DFT results

## cubic LiMgCuSn in No. 216, on the lattice of LiMgPtSn
r2SCAN results
DOS within ~0.2 eV of EF: 0.157 states/eV per atom
mean carrier speed at the Fermi energy: 8.354 10⁵ m/s
ħω_p (directional average): 4.172 eV
mean ρ0 × λ over crystal directions: 25.68 10⁻¹⁶ Ω m²

## orthorhombic TaMo in No. 38
PBEsol results
DOS within ~0.2 eV of EF: 0.745 states/eV per atom

## tetragonal ZnMoPt₆ in No. 123, on the lattice of MgMoPt6
LDA (VWN)+SOC results
DOS within ~0.2 eV of EF: 0.667 states/eV per atom

## L10 VIr in P4/mmm, +3.6% shear strain between [110] and [001]
TASK results
DOS within ~0.2 eV of EF: 1.010 states/eV per atom
mean carrier speed at the Fermi energy: 4.642 10⁵ m/s

## hexagonal TiWCAs in No. 186
HSE06 results
DOS within ~0.2 eV of EF: 0.332 states/eV per atom

## tetragonal VIr₂Zn in No. 123, +2% biaxial strain in the (001) plane
PBEsol results
DOS within ~0.2 eV of EF: 0.771 states/eV per atom
mean carrier speed at the Fermi energy: 4.763 10⁵ m/s
average of the two in-plane principal stresses (tension taken as positive): 5.155 GPa

## tetragonal MgHfPt₄Zn₂ in No. 123
r2SCAN results
DOS within ~0.2 eV of EF: 0.285 states/eV per atom

## hexagonal Hf₂GeN in No. 194
HSE06 results
DOS within ~0.2 eV of EF: 0.295 states/eV per atom

## cubic AgSn₂ in No. 225, +0.8% biaxial strain in the (111) plane
HSE06 results
remark: doubtful
DOS within ~0.2 eV of EF: 0.487 states/eV per atom
mean carrier speed at the Fermi energy: 11.21 10⁵ m/s

## tetragonal MoRhAl in No. 107
WC results
DOS within ~0.2 eV of EF: 0.624 states/eV per atom
mean carrier speed at the Fermi energy: 2.935 10⁵ m/s

## tetragonal Zr₂Ir in No. 140, +4.5% shear strain between [100] and [001]
r2SCAN results
DOS within ~0.2 eV of EF: 0.999 states/eV per atom
elastic strain energy: 5.431 meV atom⁻¹
shear stress: 1.840 GPa

## tetragonal TaAgCo₂ in No. 123
OFR2 results
remark: doubtful: the average over energy may be far from the value at the Fermi level itself, and can even change the other way
DOS within ~0.2 eV of EF: 0.436 states/eV per atom

## cubic MgZrIrCo in No. 216, -1.5% biaxial strain in the (110) plane
r2SCAN results
DOS within ~0.2 eV of EF: 0.262 states/eV per atom
mean carrier speed at the Fermi energy: 3.378 10⁵ m/s
elastic strain energy: 7.222 meV atom⁻¹
average of the two in-plane principal stresses (tension taken as positive): -5.069 GPa

## orthorhombic Hf₂Sn in No. 65, -1% biaxial strain in the (100) plane
HSE06 results
DOS within ~0.2 eV of EF: 0.471 states/eV per atom
elastic strain energy: 2.061 meV atom⁻¹
average of the two in-plane principal stresses (tension taken as positive): -1.540 GPa

## orthorhombic LaPdGaAl₂ in No. 44
r2SCAN results
DOS within ~0.2 eV of EF: 0.446 states/eV per atom
ħω_p (directional average): 4.638 eV
mean ρ0 × λ over crystal directions: 14.55 10⁻¹⁶ Ω m²

## trigonal CaScCu₂Pb₂ in No. 164
vdW-DF3-opt2 results
DOS within ~0.2 eV of EF: 0.469 states/eV per atom

## tetragonal FePt₂Ni in No. 123, -2.25% uniaxial strain along [001], other dimensions held
r2SCAN results
DOS within ~0.2 eV of EF: 0.570 states/eV per atom
mean carrier speed at the Fermi energy: 4.408 10⁵ m/s
spin polarisation of the electronic states near the Fermi level: -55.21 %
largest on-site spin moment: 3.471 μB
elastic strain energy: 6.932 meV atom⁻¹
applied uniaxial stress (σ > 0 for tension): -7.534 GPa

## hexagonal Ta₄W₃ in No. 191
MS1 results
DOS within ~0.2 eV of EF: 0.792 states/eV per atom

## rhombohedral VSnO₂ in No. 166
r2SCAN+SOC results
DOS within ~0.2 eV of EF: 0.345 states/eV per atom
largest on-site spin moment: 1.846 μB
magnitude of the largest atomic orbital magnetic moment: 0.033 μB

## Mo3RhAl4 in Cmmm, on the lattice of Ru3RhAl4
r2SCAN results
DOS within ~0.2 eV of EF: 0.619 states/eV per atom

## tetragonal HfPd₆In in No. 123
HSE06 results
DOS within ~0.2 eV of EF: 0.150 states/eV per atom

## 1T-niobium ditelluride, +1.5% uniaxial strain along [11-20]
HSE06+D3(BJ) results
DOS within ~0.2 eV of EF: 0.500 states/eV per atom
mean carrier speed at the Fermi energy: 5.817 10⁵ m/s
elastic strain energy: 1.688 meV atom⁻¹
applied uniaxial stress (σ > 0 for tension): 1.613 GPa

## TaW2 in Fd-3m, on the lattice of TaV2
HISS results
DOS within ~0.2 eV of EF: 0.503 states/eV per atom

## orthorhombic GeNb₃C₃Sn in No. 25, +1.5% biaxial strain in the (001) plane, other dimensions held
r2SCAN+rVV10 results
DOS within ~0.2 eV of EF: 0.461 states/eV per atom
elastic strain energy: 6.618 meV atom⁻¹
average of the two in-plane principal stresses (tension taken as positive): 4.114 GPa

## tetragonal CoPt₄Ni in No. 123, +1.5% uniaxial strain along [100]
HSE06 results
DOS within ~0.2 eV of EF: 0.349 states/eV per atom
spin polarisation of the electronic states near the Fermi level: -14.90 %
largest on-site spin moment: 2.452 μB
elastic strain energy: 3.126 meV atom⁻¹
applied uniaxial stress (σ > 0 for tension): 4.418 GPa

## trigonal Ni₂Ga₂Al in No. 164, +0.5% biaxial strain in the (0001) plane
HSE06 results
DOS within ~0.2 eV of EF: 0.216 states/eV per atom
elastic strain energy: 0.679 meV atom⁻¹
average of the two in-plane principal stresses (tension taken as positive): 1.474 GPa

## orthorhombic RuPt₃ in No. 47, on the lattice of RuIr3
LDA results
DOS within ~0.2 eV of EF: 1.159 states/eV per atom

## hexagonal ScZr₂Zn₆ in No. 191
HSE06 results
DOS within ~0.2 eV of EF: 0.471 states/eV per atom

## tetragonal YScAg in No. 107
AM05 results
DOS within ~0.2 eV of EF: 1.730 states/eV per atom
mean carrier speed at the Fermi energy: 1.892 10⁵ m/s

## tetragonal TaO (tantalum monoxide) in No. 129, +2.4% uniaxial strain along [001], other dimensions held
AM05 results
DOS within ~0.2 eV of EF: 0.620 states/eV per atom
mean carrier speed at the Fermi energy: 4.138 10⁵ m/s
elastic strain energy: 6.800 meV atom⁻¹
applied uniaxial stress (σ > 0 for tension): 7.244 GPa

## trigonal Al₃NPSb in No. 156
r2SCAN results
remark: doubtful
DOS within ~0.2 eV of EF: 0.172 states/eV per atom
intraband plasma energy for polarisation parallel to the c axis: 1.874 eV

## IrCu in P4/nmm
PBEsol results
DOS within ~0.2 eV of EF: 0.716 states/eV per atom
mean carrier speed at the Fermi energy: 3.478 10⁵ m/s
arithmetic mean of the Voigt and Reuss shear moduli: 116.9 GPa
Hill Young's modulus EH: 302.8 GPa
elastic stiffness c11: 441.4 GPa
elastic stiffness c12: 166.4 GPa